{"compound": "ruthenium monosilicide", "space_group": "No. 221", "system": "Li diffusing by the vacancy mechanism, on Ru's site, paired with a vacancy of Ru", "method": "r2SCAN", "Bader charge of Li (in the lowest state) [e]": 0.83, "magnetic moment of Li (in the lowest state) [μB]": 0, "relaxation volume (in the lowest state) [Å³]": -6.3, "shortest Li-Si distance (in the lowest state) [Å]": 2.50, "shortest Li-Ru distance (in the lowest state) [Å]": 2.88}